α-quartz GeO2 [P3121], Al on Ge's site next to P on Ge's site, charge +1, spin 1/2, about C1 symmetry, nucleus: Ge with 4 O at 1.72 to 1.83 Å, 1.83 Å from the atom with the most spin | HSE06 hybrid DFT (remark: HSE06, which gave the structure, may spread the hole too far; the isotropic part lacks core polarization) | ⁷³Ge hyperfine principal value A_1 (ordered by increasing magnitude) 12.6 MHz | ⁷³Ge hyperfine principal value A_2 (ordered by magnitude) 13.0 MHz | germanium-73 hyperfine interaction along the principal axis of strongest coupling 13.9 MHz